Computed values

dissociation AlH(Me-amd)* → AlH* + Me-amd* on the Ir(111) surface, Me-amd: N,N'-dimethylacetamidinate
functional: optB88-vdW//rev-vdW-DF2
remark: this method puts whole depositions too far uphill; a bond is so stretched that an adsorbate may be little more than its pieces
surface reaction energy ΔE, each adsorbate in its own cell: 0.56 eV

a free-standing (11-20) film of 10 cation layers cut from wurtzite (P63mc) GaN, with 3 H2O taken up on each face per 29 Å² cell
functional: r²SCAN on r²SCAN+rVV10 geometries
remark: not checked against measurements; some molecules are loosely bound and turn easily; sensitive to the arrangement of H
magnitude of the vacuum potential step across the slab: 0.10 eV

amorphous SiO2 with 4.1 OH per nm², C atom (in a molecule with no bond to the surface; bonded to 3 C and Ru; one of 3 alike) of intact adsorbed (2,4-dimethylpentadienyl)(ethylcyclopentadienyl)ruthenium, coverage 0.69 per nm²
functional: r²SCAN+rVV10
remark: one small patch, and a learned potential made the glass; the surface is metastable, as it has a lower form
lower end of the C–C bond-length range: 1.43 Å
upper end of the C–C bond-length range: 1.50 Å
C-Ru bond distance: 2.17 Å
vertical offset Δz from the highest non-H atom of the pre-adsorption surface: 3.2 Å

monoclinic hafnium dioxide [P2$_{1}$/c, #14], C$_{i}$ center, net spin 1 μB at charge -1 and 0 μB at charge -2, in a metastable form at charge -1
functional: HISS
remark: one charge is never the lowest (negative U); the host also self-traps holes; such barriers missed their lab check, and real ones can be far lower
nonradiative hole capture barrier in the Marcus approximation, charge state -2 before capture: 1.60 eV

the aqueous cleavage of the Si-Si bond of SiH2(OH)-SiF3 (a cluster model of silicon) by OH⁻, 3 further explicit waters, etchant at 1 mol/L, associative path
functional: r²SCAN-D4/SMD//B3LYP-D4
remark: this method missed its lab check
Gibbs free energy of the product complex relative to the separated reactants at 25 °C: -113.8 kJ/mol

gaseous Ru(SiH3)Cp
functional: ωB97M-V//ωB97X-D3(BJ)
singlet–triplet gap (E$_{T}$ − E$_{S}$): 47.8 kJ/mol

Ca-doped polar orthorhombic Hf$_{0.5}$Zr$_{0.5}$O$_{2}$ (Pca2₁) with Ca on 3.12% of cation sites and charge-compensating vacancies on 1.56% of O sites, (001) film at +3% biaxial strain, one quasi-random Zr16Hf15CaO63 cell
functional: HSE06 on r²SCAN+rVV10 geometries
remark: not checked against measurements
calculated band gap (counting any defect levels): 5.02 eV

gaseous Hf(MeCp)(NMe2)2⁺, singlet, cation of: bis(dimethylamido)(methylcyclopentadienyl)hafnium
functional: ωB97X-D3(BJ)
length of the shortest bond between central Hf and ligand C: 2.438 Å
max. central atom-ligand distance d(Hf-C): 2.492 Å
length of the shortest bond between central Hf and ligand N: 1.980 Å
max. central atom-ligand distance d(Hf-N): 2.015 Å
smallest MeCp-Hf-N angle: 112 degrees
largest MeCp-Hf-N angle: 123 degrees

gas-phase dissociative electron attachment e⁻ + nOctSH → CH3CH2CH2CH2CH2CH2CH2 + CH2SH⁻, parent molecule: 1-octanethiol
functional: ωB97M-V//ωB97X-D3(BJ)
remark: not checked against measurements
0 K thermochemical threshold energy: 2.98 eV

CH$_{3}$C(CH$_{2}$)OH* → CH$_{3}$C(CH)OH* + H* on the Al-terminated RuAl(100) surface
functional: harmonic transition-state theory on optB88-vdW//rev-vdW-DF2
remark: the same calculation in rev-vdW-DF2 missed its lab check on barriers
log10 k$_{fwd}$ (s⁻¹) at 200 °C: -1.8
log10 k$_{fwd}$ (s⁻¹) at 300 °C: 1.0
log10 k$_{fwd}$ (s⁻¹) at 400 °C: 3.0
log10 of the reverse rate coefficient in s⁻¹ per surface site at 300 °C, for unit coverages of the reacting species: 2.2
log10 of the reactive uptake coefficient per gas-surface collision at T = 300 °C: -4.2

Ti_Al substitutional defect at the (101) symmetric [010]-tilt grain boundary in θ-CuAl$_{2}$, substituting on the most open Al site, one solute atom per 0.92 nm²
functional: r²SCAN
remark: not checked against measurements; a lower structure of the clean boundary exists
segregation energy E$_{seg}$ (zero: solute substituting in bulk CuAl$_{2}$, negative: bound): 0.10 eV

gaseous CF3CF2C(O)C(CF3)2
functional: ωB97M-V//ωB97X-D3(BJ)
remark: not checked against measurements
adiabatic EA: 4.20 eV

polar orthorhombic (Pca21) ZrO2 with Co on 9.38% of the cation sites and compensating vacancies on 4.69% of the O sites, stress-free, one quasi-random Zr29Co3O61 cell
functional: HSE
remark: not checked against measurements
lattice parameter a: 5.236 Å
b: 5.051 Å
c-axis lattice constant: 5.106 Å

SiMe3F adsorbed on a free monolayer of MoS2, coverage 0.72 per nm², intact
functional: r²SCAN+rVV10
remark: not checked against measurements
adsorption energy (negative if bound): -0.33 eV

amorphous InGaZnO4, Ga atom (bonded to 4 O; 2.90 Å from the defect) at an O vacancy holding one H (charge -1; as H on metal; the missing O was bonded to 2 Ga and 1 Zn; nearest metals Ga at 1.9 Å, Zn at 2.5 Å, Ga at 2.9 Å, Ga at 3.1 Å and In at 3.6 Å)
functional: r²SCAN
remark: not checked against measurements; a learned potential made the glass; metals trap two of the electrons, and in HSE06 such forms are almost never as stable as charge +1; includes a lasting rearrangement of the glass; without the cell's charged background, about 0.2 eV higher per unit of positive charge; with the core hole its sign may differ
initial-state ΔBE(Ga 1s) vs. the Ga mean in the defect-free film: 0.17 eV
Ga 1s BE shift (initial state only, same atom, defective minus pristine): 0.16 eV

gaseous methoxo(methyl)bis(methylcyclopentadienyl)hafnium (Hf(MeCp)2Me(OMe)), O atom (bonded to C and Hf), isolated molecule
functional: r²SCAN+rVV10
O-C bond distance: 1.39 Å
O-Hf bond distance: 1.93 Å